Computed values

## isolated neutral Mn–I atom pair, energetically lowest electronic state obtained
scalar-relativistic r²SCAN results
energy separation of the two lowest-lying electronic configurations found at an internuclear distance of 0.4 Å: 0.23 eV
energy separation of the two lowest-lying electronic configurations found at an internuclear distance of 0.5 Å: 0.18 eV
energy separation of the two lowest-lying electronic configurations found at an internuclear distance of 0.6 Å: 0.23 eV
energy separation of the two lowest-lying electronic configurations found at an internuclear distance of 0.7 Å: 0.56 eV
energy separation of the two lowest-lying electronic configurations found at an internuclear distance of 1 Å: 0.19 eV
energy separation of the two lowest-lying electronic configurations found at an internuclear distance of 1.1 Å: 0.72 eV